First-principles data

According to r2SCAN ΔSCF on r2SCAN+rVV10 geometries, a C atom (bonded to N and 2 C; one of 2 alike) of intact adsorbed benzotriazole on amorphous HfO2 with 6.7 OH per nm² (coverage 0.84 per nm²) (remark: not checked against measurements; one small patch, and a learned potential made the glass) has a core-level C 1s binding-energy shift (relative to C bonded to N and 2 C in gaseous benzotriazole, a mean over 2 such atoms) of -0.84 eV, an initial-state part of the C 1s shift (relative to C bonded to N and 2 C in gaseous benzotriazole, a mean over 2 such atoms) of 0.35 eV and a final-state (screening) part of the C 1s shift (relative to C bonded to N and 2 C in gaseous benzotriazole, a mean over 2 such atoms) of -1.19 eV.

At the PBEsol ΔSCF on r2SCAN+rVV10 geometries level, a C atom (in C10H26MoN3O; bonded to 3 H and N; one of 2 alike) of the adsorbed product of the step O-Mo(NtBu)2(NMe2)* + H2O → O-Mo(NtBu)(NHtBu)(NMe2)(OH)* (earlier: Mo(NtBu)2(NMe2)2 binds at O-H and loses NMe2 as HNMe2) on OH-terminated α-cristobalite SiO₂(101) bearing 4.9 single Si–OH groups per square nanometer (surface concentration Γ = 0.61 nm⁻²) (remark: not checked against measurements; the product may have lower forms) shows a core-level C 1s binding-energy shift relative to C bonded to 3 H and N in gaseous Mo(NtBu)2(NMe2)2 of 0.37 eV.

At the PBEsol ΔSCF on r2SCAN+rVV10 geometries level, a C atom (bonded to 3 H and N; one of 3 alike) of intact adsorbed AlH3(NMe3) on hydroxyl-terminated α-Al₂O₃(0001) at a bridging OH coverage of 15.3 nm⁻² (surface concentration Γ = 0.73 nm⁻²) (remark: not checked against measurements) shows a core-level C 1s binding-energy shift (relative to C bonded to 3 H and N in gaseous AlH3(NMe3)) of -1.26 eV.

At the HSE06 ΔSCF on r2SCAN+rVV10 geometries level, a C atom (in C6H17HfN2O; bonded to 2 H, N and C; one of 2 alike) of the adsorbed product of the step O-Hf(NEtMe)3* + H2O → O-Hf(NEtMe)2(OH)* + HNEtMe (earlier: Hf(NEtMe)4 binds at O-H and loses NEtMe as HNEtMe) on hydroxylated m-ZrO₂(001) slab with 7.5 bridge-bonded OH per nm² of surface (surface concentration Γ = 0.93 nm⁻²) (remark: not checked against measurements; the product may have lower forms) shows a shift in C 1s core binding energy relative to carbon attached to 2 H, N and another C in Hf(NMeEt)4 gas of -0.59 eV.

According to PBEsol ΔSCF on HSE06 geometries, a C atom (bonded to 1 C at 1.65 Å and 3 Si at 1.91 to 1.95 Å; bonded to the added C; 5.5 Å into the 4H-SiC from the interface) at C on Si's site (charge 0; 6.8 Å into the 4H-SiC from the interface) in a stack of nitrided SiO2 on 4H-SiC(11-20) (remark: atoms' shifts narrowly missed their lab check; one small model of the interface) has a C 1s CLS vs. the same atom with the defect absent of 0.64 eV, a contribution of initial-state effects to the carbon 1s XPS shift compared with the same atom without the defect of 0.75 eV and a final-state term of ΔEB(C 1s) relative to the same atom in the defect-free model of -0.11 eV.